DFT results

crystal  system  functional  remark  surface work function in the presence of the adsorbate [eV]
adsorbate-free Ru(0001)  intact adsorbed Si(nPr)Cl3, θ = 0.99 nm⁻²  r²SCAN on r²SCAN+rVV10 geometries  at best metastable, as a reacted form is lower  4.06
bare NiAl (110) substrate  intact adsorbed SiF2, θ = 1.08 nm⁻²  r²SCAN on r²SCAN+rVV10 geometries  -  5.22
adsorbate-free Mo(110)  intact adsorbed Zr(NMe2)4, θ = 0.89 nm⁻²  r²SCAN on r²SCAN+rVV10 geometries  -  3.00
bare Cu(111)  intact adsorbed HfI4, coverage 1.14 per nm²  r²SCAN on r²SCAN+rVV10 geometries  -  4.36
bare TiN (100) substrate  reacted O3 (split into 3 × O (on Ti)), θ = 0.86 nm⁻²  r²SCAN on r²SCAN+rVV10 geometries  other products may be lower  5.10
bare (001) surface of C54-TiSi₂  reacted NO (split into N (on Si and Ti) and O (on Si and Ti)), θ = 0.64 nm⁻²  r²SCAN on r²SCAN+rVV10 geometries  the thin slab distorts; the surface is metastable, as it has a lower form; other products may be lower  3.85
adsorbate-free Ir(111)  reacted SiH3 (split into SiH (on Ir) and 2 × H (on Ir)), θ = 0.98 nm⁻²  r²SCAN on r²SCAN+rVV10 geometries  other products may be lower  5.06
bare RuAl (110) substrate  intact adsorbed TiCl4, θ = 1.00 nm⁻²  r²SCAN on r²SCAN+rVV10 geometries  partly dissociated, with a bond stretched by over 18%; at best metastable, as a reacted form is lower  4.98
adsorbate-free W(110)  reacted F2 (split into 2 × F (on W)), θ = 0.88 nm⁻²  r²SCAN on r²SCAN+rVV10 geometries  other products may be lower  4.96
adsorbate-free Rh(111)  adsorbed atomic H, θ = 1.01 nm⁻²  r²SCAN on r²SCAN+rVV10 geometries  -  5.16
clean CoSi₂(111) with the surface stacking sequence Si/Co/Si  reacted SiH(NMe2)3 (split into C6H18N3Si (on Co and Si) and H (on Co)), θ = 0.91 nm⁻²  r²SCAN on r²SCAN+rVV10 geometries  other products may be lower  3.21
clean NiSi(010) (Pnma setting, b the shortest axis)  intact adsorbed B2H6, θ = 0.89 nm⁻²  r²SCAN on r²SCAN+rVV10 geometries  the thin slab distorts; the surface is metastable, as it has a lower form; at best metastable, as a reacted form is lower; a bond of the surface opens  4.60